Simulation summary

Compound, System, Functional, Remark, Result
SiO2 on Si(001) under 1.5% biaxial tension, "interstitial H (charge +1; 4.7 Å into the amorphous SiO2 from the interface; nearest its centre are H at 0.0 Å, O at 1.0 Å and O at 1.4 Å) in a stack", PBEsol on HSE06 geometries, atoms' shifts narrowly missed their lab check; one small model of the interface, "defect-induced initial-state O 1s core-level shift for one atom 3.3 Å from the defect center 1.09 eV; defect-induced ΔEB(O 1s) (initial state, averaged over 3 atoms 3.4 Å from the defect center) 0.96 eV"
a-HfO2/a-InGaZnO4 stack, "O vacancy with added H (charge +3; 0.2 Å into the amorphous InGaZnO4 from the interface; nearest its centre are H at 0.0 Å, O at 1.0 Å and O at 1.7 Å) in a stack", PBEsol on HSE06 geometries, atoms' shifts narrowly missed their lab check; one small model of the interface; includes a wider rearrangement of the stack; atoms move off their sites; the passivant doesn't stay bonded at the defect, "defect-induced chemical shift of the oxygen 1s binding energy (initial state, one atom, highest value among 3 environments at 2.5 Å from the defect centre) 0.49 eV; defect-induced initial-state Zn 2p core-level shift for one atom 2.7 Å from the defect center 0.23 eV; defect-induced initial-state Hf 4f core-level shift for one atom 2.9 Å from the defect center 0.08 eV; defect-induced initial-state Hf 4f core-level shift for one atom 3.0 Å from the defect center 0.35 eV; defect-induced initial-state O 1s core-level shift for one atom 3.0 Å from the defect center 0.63 eV; defect-induced initial-state Ga 2p core-level shift for one atom 3.4 Å from the defect center 0.21 eV"